Simulation summary

PET-MAD-S 1.6 (machine-learned potential) run on hexagonal MoTiTe4 (space group P-6m2), neutral interstitial F atom, biaxially strained by +1.5% in the (0001) plane, supercell of 24 atoms, pure-element chemical potentials (remark: doubtful: it includes the strain energy of another functional's geometry) finished: formation energy E_f = -3.20 eV
r²SCAN run on Hg2ZnTe3 (space group Imm2) (remark: doubtful) finished: calculated HOMO-LUMO gap = 0.117 eV